Simulation summary

CO adsorbed on Sc/Si-terminated ScSi(010) (axes c < a < b) by detailed balance with unit sticking on RPBE//rev-vdW-DF2 (remark: the same calculation in rev-vdW-DF2 missed its lab check on binding energies; the program warned about an electronic state) -> log10(k_des/s⁻¹) at 200 °C 4.4, log10(k_des/s⁻¹) at 300 °C 6.4, log10(k_des/s⁻¹) at 400 °C 7.8
amorphous SiOCN containing 11 atomic percent hydrogen (modeled as Si40O40N18C10H14), one Ar atom, in the ring of 9 Si, 6 N and 3 O atoms forming one cell's bottleneck, centered 1.59 Å from the closest atom of the undeformed glass, with a closest contact of 2.31 Å between Ar and H by r2SCAN+rVV10 (remark: the glass is a bond-switching model) -> hop length 5.3 Å, max. net displacement of a matrix atom in the diffusion jump 0.2 Å, diffusion barrier of that individual hop from its less stable site, with coarser settings 0.98 eV, hopping barrier for that one jump from its deeper minimum, using coarser settings 1.35 eV
orthorhombic Hf0.5Zr0.5O2(100) slab supported on non-crystalline SiO2, Si atom (bonded to 3 O at 1.61 to 1.64 Å and 1 Si at 2.42 Å; 1.4 Å from the defect's centre; 4.1 Å into the amorphous SiO2 from the interface) at an O vacancy (charge 0; 3.3 Å into the amorphous SiO2 from the interface) in a stack by HSE06 ΔSCF (remark: atoms' shifts narrowly missed their lab check; one small model of the interface; the alloy is an ordered stand-in; the frozen core made Si's shifts 12% too large in test molecules) -> Si 2p chemical shift from the average binding energy in the bulk-like region of the amorphous SiO2 in the absence of the defect -0.84 eV
interstitial H in amorphous In-Ga-Zn oxide (In:Ga:Zn = 3:2:1), 174-atom sample no. 1, Fermi level at the conduction band minimum, against ½H2 by HSE06 (remark: a learned potential made the glass; the activation energy is too high, to judge by measurements) -> E_form,min + E_mig (long-range), charge +1 0.13 eV
adsorbed CH3NCH2 on Si-terminated NiSi2(111) by rev-vdW-DF2 -> shortest C–Si bond length between adsorbate and surface 1.98 Å, shortest N–Si bond length between adsorbate and surface 1.76 Å, maximum C–H bond distance in the adsorbate 1.11 Å, maximum C–N bond distance in the adsorbate 1.47 Å
bare W(110) against ZrO2(-111) (monoclinic, hydroxylated, 4.5 bridging OH per nm²), initial uptake of tetrakis(dimethylamido)hafnium after the inhibitor 3-hexyne (100 Pa; a layer with a one-molecule gap in each cell wherever it stays), precursor partial pressure 10 Pa by transition-state theory on r2SCAN+rVV10 (no better than guessing on published processes) (remark: this method missed its lab check on sticking probabilities; first steps on ideal surfaces, not a film's selectivity; this approach missed its lab check on selectivity; uptake on W(110) is rough; uptake on ZrO2 is rough) -> log10 of the W(110)/ZrO2 uptake rate ratio at 150 °C -7.4, log10 of the W(110)/ZrO2 uptake rate ratio at 250 °C -8.1, log10 of the W(110)/ZrO2 uptake rate ratio at 350 °C -8.4
aluminum nitride (AlN), complex formed by the H interstitial and interstitial N (H_i–N_i), charge +1, spin 1/2, about C1 symmetry, nucleus: N with 1 N at 1.34 Å and 2 Al at 1.85 to 1.86 Å, part of the defect and with the most spin by r2SCAN on HSE06 geometries (remark: in a test radical the isotropic part was over 25% off the all-electron value) -> ¹⁴N Fermi contact hyperfine constant 41.8 MHz, b(¹⁴N) in A∥ = a + 2b 34.1 MHz
prereaction complex for gas-phase formation of Cu(CH3O) and HCl from CuCl and CH3OH by protonolysis, singlet state by PW6B95-D3(BJ)//ωB97X-D3(BJ) (remark: not checked against measurements) -> relative enthalpy ΔH at 298 K (isolated reactants taken as zero) -111.3 kJ/mol